* W(110) (clean surface), N atom (bonded to O, and to 3 W of the surface) of intact adsorbed NO, coverage 0.88 per nm²: PBEsol ΔSCF on r2SCAN+rVV10 geometries (remark: its lab check passed, but had no case like this; at best metastable, as a reacted form is lower) core-level N 1s binding energy (from the Fermi level, calibrated to one measured line) 398.52 eV
* transition state in the aqueous cleavage of the Ge-H bond of GeH(GeH3)2-H (a cluster model of germanium) by two HF, 3 further explicit waters, etchant at 1 mol/L, its parts already together, direct path with no adduct; at this point: Ge-F forms, Ge-H breaks and 4 H transfers: ωB97M-V/SMD//B3LYP-D4 Ge-H Wiberg bond order (bond to the leaving group) 0.41, intrinsic atomic orbital charge on the central Ge 0.38 e, intrinsic atomic orbital charge on the leaving H -0.17 e, Ge-F Wiberg bond order (forming bond) 0.23
* O interstitial in low-density amorphous InGaZnO4 (4.75 g/cm³), at a site where it rests at charge 0 as a peroxide ion, with O bonded to In at 2.17 Å, In at 2.25 Å, and O bonded to Zn at 2.09 Å, In at 2.16 Å, Fermi level at the conduction band minimum, against ½O2: DD-PBE0 (remark: a learned potential made the glass; not checked against measurements, and a related check on crystals missed; one site in one model; includes a lasting rearrangement of the glass) formation energy (charge -2) -2.73 eV
* fcc Cu Σ9 (221)[1-10] symmetrical tilt grain boundary containing W, substituting for Cu, 5.21 solute atoms per nm²: r2SCAN shortest W-W distance 2.53 Å, shortest W-Cu distance 2.62 Å, Bader charge of the W solute 0.42 e, expansion normal to the boundary, relative to the clean one 0.23 Å
* Ir deposition on an Ir(111) substrate by thermal ALD with sequential exposures to Ir(C5H7O2)(CO)2 and H2O2, doses: 10 Pa for 2 s then 100 Pa for 10 s, with 5 s purges, acac: acetylacetonate: a mean-field microkinetic model on r2SCAN+rVV10//rev-vdW-DF2 (worse than guessing on published processes) (remark: this model missed its lab check; the model has no sink for the precursor's carbon, so any that stays limits growth; no sign that the precursor is stable) highest temperature of the ALD window (scanned from 50 to 400 °C) 350 °C
* amorphous indium gallium zinc oxide with an atomic ratio of In:Ga:Zn = 2:1:3, Zn atom (bonded to 3 O and 1 H; to 4 O without the defect; 2.01 Å from the defect) at an O vacancy holding one H (charge +1; as H on metal; the missing O was bonded to 1 In, 1 Ga and 2 Zn; nearest metals Ga at 1.8 Å, Zn at 2.0 Å, Zn at 2.4 Å, In at 2.6 Å and Zn at 3.5 Å): r2SCAN (remark: such values missed their lab check; a learned potential made the glass) quadrupole coupling C_Q of ⁶⁷Zn 29.0 MHz, field-gradient asymmetry η 0.47
* gaseous Mo(EtCp)2H, name: bis(ethylcyclopentadienyl)hydridomolybdenum: B2GP-PLYP-D3(BJ)//ωB97X-D3(BJ) (remark: not checked against measurements; a ground state's spin is unsure) adiabatic ionization energy 5.86 eV
* a-InZnO (In:Zn = 2:1), Zn atom (bonded to 4 O; 3.68 Å from the defect) at an O vacancy holding one H (charge +1; as H on metal; the missing O was bonded to 3 In; nearest metals In at 1.8 Å, In at 2.1 Å, In at 3.5 Å, In at 3.6 Å and In at 3.6 Å): HSE06 on r2SCAN geometries (remark: such values missed their lab check; a learned potential made the glass; includes a lasting rearrangement of the glass; the sign means little, as η is near 1) quadrupole coupling C_Q of ⁶⁷Zn -21.7 MHz
* a free-standing (-111) film of 5 cation layers cut from monoclinic (P21/c) Hf0.5Zr0.5O2, Hf and Zr in alternate planes, with 3 HCl taken up on each face per 44 Å² cell: LDA on r2SCAN+rVV10 geometries (remark: not checked against measurements; sensitive to the arrangement of H) magnitude of the difference between its faces' vacuum levels 0.01 eV
* thermal ALD growth of Rh on Rh(111) from alternating pulses of [Rh(Me-amd)(CO)2] and Al(CH3)3, doses: 10 Pa for 2 s then 100 Pa for 10 s, with 5 s purges, Me-amd: N,N'-dimethylacetamidinate: a mean-field microkinetic model on r2SCAN+rVV10//rev-vdW-DF2 (worse than guessing on published processes) (remark: this model missed its lab check; the model has no sink for the precursor's carbon, so any that stays limits growth; the slab's lower magnetic state isn't used; unlimited, CVD-like growth from an endless supply of gas, off the film's composition, with solid AlN favoured; the co-reactant alone keeps depositing its own metal) net Rh growth per cycle (400 °C) 12 atoms/nm²
* beta-Ga2O3 [C2/m], Hf on Ga's site, octahedral Ga site, charge +1, no free-carrier scattering, 1e20 defects/cm³, axes b < c < a: PBEsol (partly with r2SCAN force constants) + T-matrix and Boltzmann transport (remark: the same calculation in r2SCAN missed its lab check on dopants that give free carriers; the defect's scattering is probably a little low) lattice thermal conductivity at 300 K (along a) 10.1 W/(m K), lattice thermal conductivity at 300 K (along b) 16.8 W/(m K), lattice thermal conductivity at 300 K (perpendicular to a and b) 12.9 W/(m K)
* tetragonal (P42/nmc) HfO2 with Ta on 12.5% of the cation sites and compensating vacancies on 3.12% of the cation sites, stress-free, one quasi-random Hf27Ta4O64 cell: r2SCAN+rVV10 (remark: not checked against measurements; the tetragonal cell is distorted, and is tetragonal only on average) shortest edge of the pseudocubic cell 5.036 Å, middle edge of the pseudocubic cell 5.051 Å, longest edge of the pseudocubic cell 5.187 Å